formula, symmetry, system, method, remark, result
In3AgPdIrY3, "P3, trigonal", "tin dopant on an indium site, site fraction 1/9", DFT-LDA, -, "near-Fermi-level density of states (DOS, window half-width ≈ 0.4 eV) 0.526 states/eV per atom"
Pd5ScSb, "P4/mmm, tetragonal", -, MN15-L, -, "near-Fermi-level density of states (DOS, window half-width ≈ 0.4 eV) 0.225 states/eV per atom"
Ni3PdMn2, "P2/m, monoclinic", -, r²SCAN, -, "near-Fermi-level density of states (DOS, window half-width ≈ 0.4 eV) 0.659 states/eV per atom; spin polarization around the Fermi energy -27.24 %; largest on-site spin moment 3.775 μ_B"
Au3Ag2In4, P3m1, "neutral Ag-on-Au antisite (next to 1 Ag and 7 In), 36-atom cell", HSE, -, "near-Fermi-level density of states (DOS, window half-width ≈ 0.4 eV) 0.303 states/eV per atom"
Al6AgSr, "P4/mmm, tetragonal", "zinc dopant on a silver site, site fraction 1/4", mBEEF, -, "near-Fermi-level density of states (DOS, window half-width ≈ 0.4 eV) 0.252 states/eV per atom"
Cr3Mo4, "Cmmm, orthorhombic", "lead dopant on a molybdenum site (14-fold site), site fraction 1/16", GGA-PBEsol, -, "near-Fermi-level density of states (DOS, window half-width ≈ 0.4 eV) 0.952 states/eV per atom"
Hf2Al, P63/mmc, -, DFT-LDA, -, "near-Fermi-level density of states (DOS, window half-width ≈ 0.4 eV) 0.851 states/eV per atom"
W2MoGe3Si3, Fmm2, "Zn substituting for Si (next to 1 Ge, 4 Mo, 4 Si and 1 W), 1 in 12", GGA-PBEsol, doubtful: it relaxed to a cell whose proportions differ from the given one's by over 8%, "near-Fermi-level density of states (DOS, window half-width ≈ 0.4 eV) 0.250 states/eV per atom"
Mg2IrZn2, C2/c, -, DFT-LDA, -, "near-Fermi-level density of states (DOS, window half-width ≈ 0.4 eV) 0.336 states/eV per atom"
La2Ag3InAl4, P-4m2, "Mg substituting for Ag (5-fold site), 1 in 12", GGA-PBEsol, -, "near-Fermi-level density of states (DOS, window half-width ≈ 0.4 eV) 0.466 states/eV per atom"
L12 NbRu3, Pm-3m, "As substituting for Nb, 1 in 8", r²SCAN, -, "near-Fermi-level density of states (DOS, window half-width ≈ 0.4 eV) 1.037 states/eV per atom"
Sn3Te4, "R-3m, rhombohedral", "neutral neon interstitial, cell size N_atoms = 28", r2SCAN+rVV10, doubtful, "near-Fermi-level density of states (DOS, window half-width ≈ 0.4 eV) 0.474 states/eV per atom"
MoPt9Cu2, P4/mmm, "neutral Mo vacancy, 48-atom cell", OFR2, -, "near-Fermi-level density of states (DOS, window half-width ≈ 0.4 eV) 0.966 states/eV per atom"
HfNbZn2, P4/mmm, "Sc substituting for Hf, 1 in 8", r²SCAN, -, "near-Fermi-level density of states (DOS, window half-width ≈ 0.4 eV) 0.592 states/eV per atom"
LaIrCu, C2/m, -, optPBE-vdW, -, "near-Fermi-level density of states (DOS, window half-width ≈ 0.4 eV) 0.548 states/eV per atom"
Rh5ZrSi, "P4/mmm, tetragonal", -, HSE, -, "near-Fermi-level density of states (DOS, window half-width ≈ 0.4 eV) 0.536 states/eV per atom"